Computed values

A Zn atom (bonded to 4 O; 3.64 Å from the defect) at interstitial H (charge -1; as a hydroxyl; nearest metals Zn at 2.3 Å, Zn at 2.5 Å, Zn at 2.6 Å, In at 2.7 Å and Ga at 3.3 Å) in amorphous InGaZnO4 was studied in r²SCAN (remark: not checked against measurements; a learned potential made the glass; it may ionize in a larger cell; metals trap two of the electrons, and in HSE06 such forms are almost never as stable as charge +1; without the cell's charged background, about 0.2 eV higher per unit of positive charge; with the core hole its sign may differ), where its Zn 1s BE shift (initial state only) vs. mean Zn BE of the defect-free film equals -0.38 eV and its defect-induced initial-state shift in the Zn 1s binding energy of the same atom equals -0.41 eV.
gaseous HfF4(NMe3) (name: tetrafluoro(trimethylamine)hafnium) was studied in ωB97M-V//ωB97X-D3(BJ) (remark: not checked against measurements), where its vertical ionisation energy (VIE) equals 10.83 eV and its adiabatic ionization energy (cation is a weakly bound complex of fragments) equals 8.76 eV.
A Ga atom (bonded to 4 O; 3.56 Å from the defect) at interstitial H (charge -1; as a hydroxyl; nearest metals Zn at 2.3 Å, Ga at 2.4 Å, Zn at 2.9 Å, In at 2.9 Å and Ga at 3.0 Å) in non-crystalline In–Ga–Zn oxide with [In]:[Ga]:[Zn] = 1:2:1 was studied in HSE06 on r²SCAN geometries (remark: such values missed their lab check; a learned potential made the glass; metals trap two of the electrons, and in HSE06 such forms are almost never as stable as charge +1; includes a lasting rearrangement of the glass), where its ⁷¹Ga NMR quadrupolar coupling parameter C_Q equals 13.3 MHz.
S randomly substituted for C in tungsten monocarbide (WC) (space group P-6m2, hexagonal) (c = 11.8/100 per lattice site, or 24% relative to C sites only) was studied in GGA-PBEsol, where its r.m.s. atomic displacement √⟨u²⟩ relative to the lattice sites equals 0.10 angstrom and its largest principal strain against the perfect crystal at equal volume (in any cell, uncertain by up to 2 points) equals 0.2 %.
Within ωB97M-V//ωB97X-D3(BJ), the gas-phase dissociation MoCl5(OMe2)⁺ → MoCl5⁺ + Me2O (remark: not checked against measurements; far from the other functionals) is found to have a D(0 K) of 1.20 eV.
the gas-phase reaction HfI4 + SiH3OH → Hf(OSiH3)I3 + HI (second reactant: a molecular model of a lone silanol, in its smallest model; surface modeled: silica) was studied in transition-state theory with Eckart tunneling on CCSD(T)//ωB97X-D3(BJ) (remark: not checked against measurements; its basis overbinds saddles with such heavy atoms, so the barrier is probably too low), where its log10 of the bimolecular rate constant in cm³/(molecule·s) at 100 °C (high-pressure limit) equals -14.1, its log10 of the bimolecular rate constant in cm³/(molecule·s) at 200 °C (high-pressure limit) equals -14.1, its log10 of the bimolecular rate constant in cm³/(molecule·s) at 300 °C (high-pressure limit) equals -14.1 and its log10 of the bimolecular rate constant in cm³/(molecule·s) at 400 °C (high-pressure limit) equals -14.1.
the gas-phase dissociation Ru(acac)3⁺ → Ru(acac)2⁺ + acac (acac: acetylacetonato) was studied in ωB97M-V//ωB97X-D3(BJ) (remark: not checked against measurements), where its D(0 K) equals 3.05 eV.
An In atom (neighbours O at 2.06, 2.25, 2.26, 2.27 and 2.29 Å; H at 1.83 Å; nearest metal Zn at 3.12 Å; 1.83 Å from the defect) at interstitial H (charge -1; as H on metal; nearest metals In at 1.8 Å, In at 2.0 Å, In at 2.9 Å, In at 3.0 Å and Ga at 3.0 Å) in non-crystalline In–Ga–Zn oxide with [In]:[Ga]:[Zn] = 4:1:1 was studied in r²SCAN ΔSCF (remark: not checked against measurements; a learned potential made the glass; usually not the lowest form at this charge; without the cell's charged background, about 0.2 eV higher per unit of positive charge), where its ΔEB(In 3d) with respect to the pristine-film In average equals -0.30 eV.
The reaction [C2H3O2]* + Ru(EtCp)2 → EtCp* + [C2H3O2]Ru(EtCp) (Ru(EtCp)2 = bis(ethylcyclopentadienyl)ruthenium) at a full inhibitor layer of acetic acid (bound by AcOH + OH* → C2H3O2* + H2O; 0.7 per nm²) on model SiOCH: methylated a-SiO₂, 2.8 Si-CH₃ nm⁻², 1.4 OH nm⁻² (lateral cell area: 1.45 nm²) was studied in r²SCAN+rVV10 (remark: not checked against measurements; one patch of a glass that a learned potential made; the slab may have a lower form), where its energy of the separated products relative to the separated reactants equals 2.79 eV.
Within r²SCAN, oxygen interstitial (O_i) in a-In-Ga-Zn-O with In:Ga:Zn = 10:1:1 (at a site where it rests at charge 0 as a peroxide ion, with O bonded to In at 2.12 Å, Ga at 2.15 Å, and O bonded to In at 2.17 Å, In at 2.18 Å, Fermi level at the conduction band minimum, against ½O2) (remark: a learned potential made the glass; not checked against measurements, and a related check on crystals missed; a single hole may be bound too weakly; one site in one model; a lower form of another sort isn't counted) is found to have a formation energy in charge state -1 of 0.34 eV.
SrTiO₃ (perovskite) (R3c film, (111) orientation, epitaxially clamped to SrRuO₃) was studied in GGA-PBEsol (remark: not checked against measurements), where its E(strained) − E(stress-free) equals 0.3 meV per formula unit, its mean of the two in-plane principal stresses (tension taken as positive) equals 0.5 GPa and its biaxial strain ε (ε > 0 for tension) equals 0.19 %.
Within PBE0-D3(BJ)//ωB97X-D3(BJ), the gas-phase electron-impact dissociative ionization FeBr₂(CO)₄ + e⁻ → CO⁺ + FeBr₂(CO)₃ + 2e⁻ (remark: not checked against measurements; a ground state's spin is unsure) is found to have a thermochemical threshold Eth(0 K) of 14.95 eV.
Within r²SCAN+rVV10//rev-vdW-DF2, an HEtCp molecule adsorbed on the (211) surface of rhodium (EtCpH: 1-ethylcyclopentadiene) (remark: the same calculation in rev-vdW-DF2 missed its lab check; the slab's lower magnetic state isn't used) is found to have an energy of adsorption (negative = exothermic) of -3.35 eV and a ΔE_form (ref. CH₄(g) and H₂(g)) of 4.67 eV.
Within r²SCAN+rVV10, one HCl molecule in organosilicate glass (SiCOH) with CH3/Si = 1 (Si₂₂C₂₂O₃₃H₆₆ model) (saddle point at a single cell's diffusion bottleneck, whose center is 1.44 Å from the closest atom of the guest-free glass, closest contact d(H–O) = 1.96 Å) (remark: the glass is a bond-switching model; a lower path may be missing; the top is approximate, as no saddle converged) is found to have a highest harmonic vibrational wavenumber of the guest in the rigid glass of 2650 cm^-1, a harmonic wavenumber ν̃ of the 2nd highest guest mode in a rigid glass matrix of 530 cm^-1, a 3rd highest harmonic normal-mode frequency of the gas species with the glass network fixed of 440 cm^-1, a 4th highest harmonic frequency of the guest (host atoms fixed) of 130 cm^-1 and a 5th highest harmonic frequency of the guest (host atoms fixed) of 100 cm^-1.
Within HSE, an adatom of Br on free-standing monolayer 2H-MoS2 (remark: such sites, shapes and spins missed their lab check) is found to have a M_tot (spin only, q = +1) of 0.0 μB, a distance from Br to the nearest S atom, charge state q = +1 of 2.17 angstrom, an out-of-plane height of Br above the monolayer's outer atomic plane in the +1 charge state of 2.07 angstrom, a Bader charge of the Br atom in charge state +1 of 0.06 e, a M_tot (spin only, q = 0) of 1 μB and a distance from Br to the nearest S atom, charge state q = 0 of 2.64 angstrom.
The reaction O-H* + MoO2Br2 → O-MoO2Br* + HBr on OH/NH-covered β-Si₃N₄(0001), with 6.0 OH nm⁻² and 6.0 NH nm⁻² (lateral cell area: 1.50 nm²) was studied in optB88-vdW//r²SCAN+rVV10 (remark: r2SCAN+rVV10 missed its lab check on barriers; the slab has a lower form), where its transition-state energy relative to the adsorbed state equals 0.99 eV and its energy of the transition state with respect to the separated reactants equals 0.16 eV.